When MnIrCoPb [F-43m] (at 12 GPa) is calculated with SevenNet-0 (machine-learned potential) (remark: without LO-TO splitting), the ω_max(Γ) is 190 cm-1.